## amorphous Al50Hf50 oxide
r2SCAN+rVV10 results
remark: a learned potential made the glass
density: 6.900 g/cm³
Young's modulus: 167 GPa
mean coordination of the cations: 5.55
mean bond length: 1.978 Å
formation energy: -3.50 eV/atom

## Hf-La-O glass (cation ratio Hf:La = 64:36)
r2SCAN with HSE06's shift results
remark: a learned potential made the glass
computed Tauc gap: 5.44 eV
refractive index at 633 nm: 2.078

## Al₂₀.₄Hf₁₃Zr₅.₉O₄₅.₅N₁₅.₂ glass
r2SCAN with HSE06's shift results
remark: a learned potential made the glass
computed Tauc gap: 4.19 eV
refractive index at 633 nm: 2.068

## In-Ga-Mg-Zn-O glass (cation ratio In:Ga:Mg:Zn = 49:32:12:7)
r²SCAN results
remark: a learned potential made the glass
static dielectric constant: 15.1